When an S atom (bonded to 2 C, and to Co of the surface) of intact adsorbed thiophene on Si-terminated bare CoSi2(111) surface (outermost trilayer Si-Co-Si) (0.91 nm⁻² coverage) is calculated with RPBE ΔSCF on r²SCAN+rVV10 geometries (remark: not checked against measurements), the core-level S 2p3/2 binding-energy shift (relative to S bonded to 2 C in gaseous thiophene, after adding the adsorbate-free surface's work function) is -1.22 eV.
When the reaction O-H* + MoO2Br2 → O-MoOBr2(OH)* on methylated amorphous SiO2 with 2.8 Si-CH3/nm² and 1.4 OH/nm² (model of SiOCH) (at a gas pressure of 10 Pa, in a 1.45 nm² simulation cell) is calculated with transition-state theory on HSE06-D3(BJ)//r²SCAN+rVV10 (remark: r2SCAN+rVV10 missed its lab check on sticking probabilities; one patch of a glass that a learned potential made; the slab may have a lower form; with estimated vibrations), the log10[k(250 °C)/s⁻¹] for the adsorbed precursor state reacting is 1.6.
We ran rev-vdW-DF2 on C2H2 adsorbed on the Rh(111) surface precovered with 3.0 × 10^14 CHC/cm² (1.01 nm² of surface per periodic cell) and found that its minimum bond length from adsorbed-species carbon to surface rhodium is 2.00 Å, its r(C–H) within the adsorbate is 1.10 Å and its C–C bond length in the adsorbate is 1.39 Å.
When initially bare bixbyite Y2O3(111), after replacing 6.2 O per nm² by 2 Cl each (1.94 nm² cell) is calculated with HSE06//r²SCAN+rVV10 (remark: a rebuilt layer, which a real surface needn't reach), the HOMO level of the slab's upper half relative to vacuum is -8.85 eV and the lowest empty level of the top half of the slab, measured from vacuum is -3.46 eV.